Simulation summary

[r2SCAN] LiAlO2 in Pna21: enthalpy of formation = -2.96 eV atom⁻¹ [measured: LiAlO2 (phase not stated): formation enthalpy -1190 kJ/mol, or -3.083 eV/atom (298 K)]
[r2SCAN+rVV10] Cu3O2(ClO4)2 in R-3m (remark: the magnetic order is undecided): largest atomic magnetic moment = 0.64 μ_B, magnetization = 0.18 T, energy by which FM order is favored over the best competing order = 0.0 meV per magnetic atom
[r2SCAN+rVV10] ordered Mg0.5Zn0.5Mn2As2 in I-42m: largest atomic magnetic moment = 3.95 μ_B, magnetization = 0.00 T, energy by which FM order is favored over the best competing order = -455.6 meV per magnetic atom
[r2SCAN] YRhSi3 in I4mm: net magnetic moment μ = 0.00 μ_B/atom
[PBE] Gd4Cu5Zn3 in Pm: net magnetic moment μ = 0.00 μ_B/atom
[r2SCAN+rVV10] Cs2PdCl6 in Fm-3m: enthalpy of formation = -1.53 eV atom⁻¹
[HSE06] KMo3Te3 in P63/m: calculated band-gap energy = 0.00 eV
[r2SCAN+U] kalsilite-type KFeSiO4: enthalpy of formation = -2.43 eV atom⁻¹
[r2SCAN] Cu4GeO8 in F-43m: net magnetic moment μ = 0.00 μ_B/atom
[r2SCAN] CoCrO3 in R3c: calculated minimum direct energy gap = 0.91 eV
[r2SCAN+rVV10] NaHgO in I4/mmm: enthalpy of formation = -0.98 eV atom⁻¹
[PBE] Sr2VI6 in R-3: net magnetic moment μ = 0.33 μ_B/atom